Calculated properties

Experimentally, the (110) surface of GaAs (F-43m) has an ionisation energy of 5.5 eV (zinc blende, single crystal, (110) face, cleaved in UHV) and an electron affinity of 4.07 eV (single crystal, (110) face, photoelectric threshold minus gap). Calculations on a (110) slab of zinc-blende gallium(III) arsenide in F$\bar{4}$3m (atoms: as cut, against: water) with r2SCAN+rVV10 yield a semilocal ionisation energy of 5.03 eV and a semilocal electron affinity of 3.99 eV.